DFT results

With RPBE//r²SCAN+rVV10, we obtain for the removal of one surface atom as InF3(g) on initially bare amorphous InGaZnO4 surface at an adsorbed HF coverage of 6.0 nm⁻² (1.16 nm² cell) (remark: not checked against measurements; a rebuilt layer, which a real surface needn't reach; an upper bound; one patch of a glass that a learned potential made) a minimum removal energy over the sites sampled, any ligands coming from the surface of 2.52 eV.
With transition-state theory on rev-vdW-DF2//r²SCAN+rVV10, we obtain for AsH3 adsorbed on a-SiO2 (4.1 OH/nm²) (1.45 nm² cell, gas at 10 Pa) (remark: not checked against measurements; one patch of a glass that a learned potential made; the slab has a lower form) a log10 of the equilibrium fractional coverage of the molecular (non-dissociated) precursor state at 250 °C, ignoring its reactions of -7.5.